Simulation summary

r2SCAN run on monoclinic Au6ZnSn in C2/m finished: states at the Fermi level per eV per atom of its element (Au 5d) = 0.099, states at the Fermi level per eV per atom of its element (Zn 3d) = 0.009, states at the Fermi level per eV per atom of its element (Sn 5s) = 0.16, states at the Fermi level per eV per atom of its element (Sn 5p) = 0.51
r2SCAN run on CaFeCuC in P4/nmm finished: states at the Fermi level per eV per atom of its element (Ca 3d) = 0.25, states at the Fermi level per eV per atom of its element (Fe 3d) = 1.18, states at the Fermi level per eV per atom of its element (Cu 3d) = 0.036, states at the Fermi level per eV per atom of its element (C 2p) = 0.23
r2SCAN run on rhombohedral LaTaN2 in R-3m finished: states at the Fermi level per eV per atom of its element (La 5d) = 0.38, states at the Fermi level per eV per atom of its element (La 4f) = 0.13, states at the Fermi level per eV per atom of its element (Ta 5d) = 0.68, states at the Fermi level per eV per atom of its element (N 2p) = 0.093
r2SCAN run on orthorhombic Ti3NiRh2GaAl2 in Amm2 finished: states at the Fermi level per eV per atom of its element (Ti 3d) = 0.32, states at the Fermi level per eV per atom of its element (Ni 3d) = 0.24, states at the Fermi level per eV per atom of its element (Rh 4d) = 0.085, states at the Fermi level per eV per atom of its element (Ga 4s) = 0.007, states at the Fermi level per eV per atom of its element (Ga 4p) = 0.13, states at the Fermi level per eV per atom of its element (Al 3p) = 0.13
r2SCAN run on orthorhombic NbRh3Sn2 in Imma finished: states at the Fermi level per eV per atom of its element (Nb 4d) = 0.83, states at the Fermi level per eV per atom of its element (Rh 4d) = 0.36, states at the Fermi level per eV per atom of its element (Sn 5s) = 0.030, states at the Fermi level per eV per atom of its element (Sn 5p) = 0.10
r2SCAN run on Sc4Ag3Al in P4/mmm finished: states at the Fermi level per eV per atom of its element (Sc 3d) = 0.89, states at the Fermi level per eV per atom of its element (Ag 4d) = 0.077, states at the Fermi level per eV per atom of its element (Al 3p) = 0.26
r2SCAN+rVV10 run on tetragonal LaPd4Bi4 in I4/m finished: states at the Fermi level per eV per atom of its element (La 5d) = 0.47, states at the Fermi level per eV per atom of its element (La 4f) = 0.052, states at the Fermi level per eV per atom of its element (Pd 4d) = 0.24, states at the Fermi level per eV per atom of its element (Bi 6s) = 0.033, states at the Fermi level per eV per atom of its element (Bi 6p) = 0.55
r2SCAN run on BaNiIn4 in Cmcm finished: states at the Fermi level per eV per atom of its element (Ba 5d) = 0.38, states at the Fermi level per eV per atom of its element (Ni 3d) = 0.39, states at the Fermi level per eV per atom of its element (In 5s) = 0.057, states at the Fermi level per eV per atom of its element (In 5p) = 0.28
r2SCAN run on Tl3Pb4 in I4/mmm finished: states at the Fermi level per eV per atom of its element (Tl 6s) = 0.077, states at the Fermi level per eV per atom of its element (Tl 6p) = 0.33, states at the Fermi level per eV per atom of its element (Pb 6s) = 0.058, states at the Fermi level per eV per atom of its element (Pb 6p) = 0.38
r2SCAN run on orthorhombic La6Ni2Ge in Immm finished: states at the Fermi level per eV per atom of its element (La 5d) = 0.92, states at the Fermi level per eV per atom of its element (La 4f) = 0.097, states at the Fermi level per eV per atom of its element (Ni 3d) = 0.28, states at the Fermi level per eV per atom of its element (Ge 4s) = 0.024, states at the Fermi level per eV per atom of its element (Ge 4p) = 0.29
r2SCAN run on orthorhombic V6W5Ge in Immm finished: states at the Fermi level per eV per atom of its element (V 3d) = 0.69, states at the Fermi level per eV per atom of its element (W 5d) = 0.36, states at the Fermi level per eV per atom of its element (Ge 4s) = 0.036, states at the Fermi level per eV per atom of its element (Ge 4p) = 0.23
r2SCAN run on orthorhombic Hf3S4 in Cmmm finished: states at the Fermi level per eV per atom of its element (Hf 5d) = 0.75, states at the Fermi level per eV per atom of its element (S 3p) = 0.084
r2SCAN run on tetragonal Co2Pt2GeSi in P4mm finished: states at the Fermi level per eV per atom of its element (Co 3d) = 1.08, states at the Fermi level per eV per atom of its element (Pt 5d) = 0.22, states at the Fermi level per eV per atom of its element (Ge 4s) = 0.030, states at the Fermi level per eV per atom of its element (Ge 4p) = 0.13, states at the Fermi level per eV per atom of its element (Si 3p) = 0.093
r2SCAN run on tetragonal VPd6Cd in P4/mmm finished: states at the Fermi level per eV per atom of its element (V 3d) = 0.86, states at the Fermi level per eV per atom of its element (Pd 4d) = 0.58, states at the Fermi level per eV per atom of its element (Cd 4d) = 0.009
r2SCAN run on tetragonal Sr2Pd3AuSb4 in P-4m2 finished: states at the Fermi level per eV per atom of its element (Sr 4d) = 0.26, states at the Fermi level per eV per atom of its element (Pd 4d) = 0.25, states at the Fermi level per eV per atom of its element (Au 5d) = 0.12, states at the Fermi level per eV per atom of its element (Sb 5s) = 0.043, states at the Fermi level per eV per atom of its element (Sb 5p) = 0.44
r2SCAN run on triclinic Ni2CoSe4 in P-1 finished: states at the Fermi level per eV per atom of its element (Ni 3d) = 0.50, states at the Fermi level per eV per atom of its element (Co 3d) = 0.53, states at the Fermi level per eV per atom of its element (Se 4p) = 0.27
r2SCAN run on monoclinic MnAu6Al2 in C2/m finished: states at the Fermi level per eV per atom of its element (Mn 3d) = 0.30, states at the Fermi level per eV per atom of its element (Au 5d) = 0.055, states at the Fermi level per eV per atom of its element (Al 3p) = 0.28
r2SCAN run on Mn2Pd4Pt3 in C2/m finished: states at the Fermi level per eV per atom of its element (Mn 3d) = 0.17, states at the Fermi level per eV per atom of its element (Pd 4d) = 0.95, states at the Fermi level per eV per atom of its element (Pt 5d) = 1.10
r2SCAN+rVV10 run on rhombohedral Ni3PtSe8 in R-3m finished: states at the Fermi level per eV per atom of its element (Ni 3d) = 0.35, states at the Fermi level per eV per atom of its element (Pt 5d) = 0.062, states at the Fermi level per eV per atom of its element (Se 4p) = 0.28
r2SCAN+rVV10 run on orthorhombic AgIn3Bi2 in Cmcm finished: states at the Fermi level per eV per atom of its element (Ag 4d) = 0.050, states at the Fermi level per eV per atom of its element (In 5s) = 0.12, states at the Fermi level per eV per atom of its element (In 5p) = 0.22, states at the Fermi level per eV per atom of its element (Bi 6s) = 0.031, states at the Fermi level per eV per atom of its element (Bi 6p) = 0.44
r2SCAN run on orthorhombic Ag6InO8(NO3) in Fmm2 finished: states at the Fermi level per eV per atom of its element (Ag 4d) = 0.45, states at the Fermi level per eV per atom of its element (In 5s) = 0.00, states at the Fermi level per eV per atom of its element (In 5p) = 0.066, states at the Fermi level per eV per atom of its element (N 2p) = 0.007, states at the Fermi level per eV per atom of its element (O 2p) = 0.32
r2SCAN run on Ag2Au2Sb in P4/mbm finished: states at the Fermi level per eV per atom of its element (Ag 4d) = 0.054, states at the Fermi level per eV per atom of its element (Au 5d) = 0.071, states at the Fermi level per eV per atom of its element (Sb 5s) = 0.044, states at the Fermi level per eV per atom of its element (Sb 5p) = 0.60
r2SCAN run on monoclinic HfZrTiNi3PdAs4 in Pm finished: states at the Fermi level per eV per atom of its element (As 4p) = 0.058
r2SCAN run on tetragonal SrPdPtGa2 in P4/nmm finished: states at the Fermi level per eV per atom of its element (Sr 4d) = 0.40, states at the Fermi level per eV per atom of its element (Pd 4d) = 0.29, states at the Fermi level per eV per atom of its element (Pt 5d) = 0.25, states at the Fermi level per eV per atom of its element (Ga 4s) = 0.074, states at the Fermi level per eV per atom of its element (Ga 4p) = 0.51
r2SCAN run on monoclinic La4CuAl in P21/m finished: states at the Fermi level per eV per atom of its element (La 5d) = 0.98, states at the Fermi level per eV per atom of its element (La 4f) = 0.11, states at the Fermi level per eV per atom of its element (Cu 3d) = 0.091, states at the Fermi level per eV per atom of its element (Al 3p) = 0.46
r2SCAN run on monoclinic BaIn2Sn8 in C2/m finished: states at the Fermi level per eV per atom of its element (Ba 5d) = 0.32, states at the Fermi level per eV per atom of its element (In 5s) = 0.11, states at the Fermi level per eV per atom of its element (In 5p) = 0.31, states at the Fermi level per eV per atom of its element (Sn 5s) = 0.091, states at the Fermi level per eV per atom of its element (Sn 5p) = 0.31
r2SCAN run on monoclinic Na2RhO3 in C2/m finished: states at the Fermi level per eV per atom of its element (Rh 4d) = 0.46, states at the Fermi level per eV per atom of its element (O 2p) = 0.11
r2SCAN run on tetragonal SmPtSi in I41md finished: states at the Fermi level per eV per atom of its element (Sm 5d) = 0.76, states at the Fermi level per eV per atom of its element (Pt 5d) = 0.28, states at the Fermi level per eV per atom of its element (Si 3p) = 0.58
r2SCAN run on tetragonal Ca5In2Ge in I4/mcm finished: states at the Fermi level per eV per atom of its element (Ca 3d) = 0.45, states at the Fermi level per eV per atom of its element (In 5s) = 0.027, states at the Fermi level per eV per atom of its element (In 5p) = 0.98, states at the Fermi level per eV per atom of its element (Ge 4s) = 0.013, states at the Fermi level per eV per atom of its element (Ge 4p) = 0.42
r2SCAN run on hexagonal Hf4C2BiP in P-6m2 finished: states at the Fermi level per eV per atom of its element (Hf 5d) = 0.55, states at the Fermi level per eV per atom of its element (C 2p) = 0.091, states at the Fermi level per eV per atom of its element (Bi 6s) = 0.059, states at the Fermi level per eV per atom of its element (Bi 6p) = 0.54, states at the Fermi level per eV per atom of its element (P 3p) = 0.11
r2SCAN run on tetragonal MnRhCuZn in I-4m2 finished: states at the Fermi level per eV per atom of its element (Mn 3d) = 0.12, states at the Fermi level per eV per atom of its element (Rh 4d) = 0.16, states at the Fermi level per eV per atom of its element (Cu 3d) = 0.036, states at the Fermi level per eV per atom of its element (Zn 3d) = 0.004
r2SCAN run on cubic BaAuGa in P213 finished: states at the Fermi level per eV per atom of its element (Ba 5d) = 0.28, states at the Fermi level per eV per atom of its element (Au 5d) = 0.036, states at the Fermi level per eV per atom of its element (Ga 4s) = 0.014, states at the Fermi level per eV per atom of its element (Ga 4p) = 0.29